First-principles data

dried amorphous SiO2 substrate with exposed, strained silicon sites and 1.4 × 10¹⁴ free OH groups per cm², N atom (bonded to 3 C, and to Si of the surface) of intact adsorbed NEt3, θ = 0.69 nm⁻² / PBEsol ΔSCF on r2SCAN+rVV10 geometries (remark: not checked against measurements; one small patch, and a learned potential made the glass; the surface is metastable, as it has a lower form) / core-level N 1s binding-energy shift (relative to N bonded to 3 C in gaseous NEt3): 2.39 eV